We ran r2SCAN on r2SCAN+rVV10 geometries on a substrate-free Hf0.5Zr0.5O2 film 8 cation layers thick, cut parallel to the (112) plane of the tetragonal P42/nmc crystal (indexing cell: 3.6 × 3.6 × 5.2 Å, cation order: alternating Hf/Zr planes, H2O coverage: 4 per 37 Å² cell on each face) (remark: the same calculation in r2SCAN+rVV10 missed its lab check; it may have no barrier to the lower form; rough, as the bare film leaves this phase; only metastable) and found that its mean H2O uptake energy per molecule, relative to the adsorbate-free film (negative if downhill) is -1.228 eV.